Calculated properties

compound  symmetry  system  method  remark  result
SrCuSb  P4/nmm, tetragonal  -  DFT (PBEsol)  -  electronic DOS in a window of about ±0.4 eV centered on the Fermi energy 0.180 states/eV per atom
Mg5VRh6  Cmmm  -  vdW-DF-C09  -  electronic DOS in a window of about ±0.4 eV centered on the Fermi energy 0.475 states/eV per atom
TiCu2Al3  Pm, monoclinic  neutral copper vacancy (11-fold site), 24-atom simulation cell  DFT (PBEsol)  -  electronic DOS in a window of about ±0.4 eV centered on the Fermi energy 0.465 states/eV per atom
AlB2-type CrB2  -  phosphorus at the boron position, 6.25% P doping  optB88-vdW  -  electronic DOS in a window of about ±0.4 eV centered on the Fermi energy 0.676 states/eV per atom; spin polarization P close to the Fermi level 41.09 %; net spin magnetization integrated over the cell 12.99 Bohr magnetons; largest atomic spin magnetic moment 1.646 Bohr magnetons
Heusler NbRu2Al  -  iron at the aluminum position, 1/8 substitution  DFT (PBEsol)  -  electronic DOS in a window of about ±0.4 eV centered on the Fermi energy 0.240 states/eV per atom; spin polarization P close to the Fermi level -19.42 %; net spin magnetization integrated over the cell 4.373 Bohr magnetons; largest atomic spin magnetic moment 3.120 Bohr magnetons
LaRhAgGa2  Cmme, orthorhombic  -  OFR2  -  electronic DOS in a window of about ±0.4 eV centered on the Fermi energy 0.540 states/eV per atom
Co4NiSi5  P4/m, tetragonal  neutral silicon on the cobalt site, 30-atom simulation cell  r2SCAN meta-GGA  doubtful: the run may have ended in a false, metastable or unconverged electronic or spin state  electronic DOS in a window of about ±0.4 eV centered on the Fermi energy 0.413 states/eV per atom; spin polarization P close to the Fermi level -15.52 %; net spin magnetization integrated over the cell 2.448 Bohr magnetons; largest atomic spin magnetic moment 0.479 Bohr magnetons
Bi3Se4  R-3m, rhombohedral  bromine at the selenium position (6-fold site), 1/16 substitution  r2SCAN+rVV10  -  electronic DOS in a window of about ±0.4 eV centered on the Fermi energy 0.401 states/eV per atom